We ran r2SCAN+rVV10 with HSE06 band edges on tetragonal MgF2(110) on a 4H SiC(10-10) substrate and found that its valence band offset ΔE_v (positive if lower in SiC) is -5.57 eV and its conduction band offset ΔE_c (positive if lower in SiC) is 0.917 eV.
We ran r2SCAN+rVV10 with HSE06 band edges on tetragonal Ga2AsP(100) [zincblende (110)] on a cubic ZnS(110) substrate and found that its valence band offset ΔE_v (positive if lower in ZnS) is 1.46 eV and its conduction band offset ΔE_c (positive if lower in ZnS) is -0.182 eV.
When monoclinic Y2Si2O7(110) on a cubic CdSe(110) substrate is calculated with r2SCAN+rVV10 with HSE06 band edges, the valence band offset ΔE_v (positive if lower in CdSe) is -2.33 eV and the conduction band offset ΔE_c (positive if lower in CdSe) is 2.90 eV.
We ran r2SCAN+rVV10 with HSE06 band edges on orthorhombic GeS(001) on an orthorhombic BaZnF4(010) substrate and found that its valence band offset ΔE_v (positive if lower in BaZnF4) is 4.17 eV and its conduction band offset ΔE_c (positive if lower in BaZnF4) is -1.31 eV.
When tetragonal MgGeP2(001) on a cubic SrTiO3(110) substrate, fit 4 is calculated with r2SCAN+rVV10 with HSE06 band edges, the valence band offset ΔE_v (positive if lower in SrTiO3) is 2.69 eV and the conduction band offset ΔE_c (positive if lower in SrTiO3) is 1.44 eV.
When orthorhombic P(010) on a cubic LaAlO3(110) substrate is calculated with r2SCAN+rVV10 with HSE06 band edges, the valence band offset ΔE_v (positive if lower in LaAlO3) is 2.66 eV and the conduction band offset ΔE_c (positive if lower in LaAlO3) is -1.82 eV.
When cubic PbSe(110) on a rhombohedral RbHoS2(10-14) substrate is calculated with r2SCAN+rVV10 with HSE06 band edges (remark: 4f levels left out), the valence band offset ΔE_v (positive if lower in RbHoS2) is 1.17 eV and the conduction band offset ΔE_c (positive if lower in RbHoS2) is -1.68 eV.
We ran r2SCAN+rVV10 with HSE06 band edges on orthorhombic Sb2Se3(100) on a tetragonal PbTiO3(100) substrate and found that its valence band offset ΔE_v (positive if lower in PbTiO3) is 0.195 eV and its conduction band offset ΔE_c (positive if lower in PbTiO3) is -1.32 eV.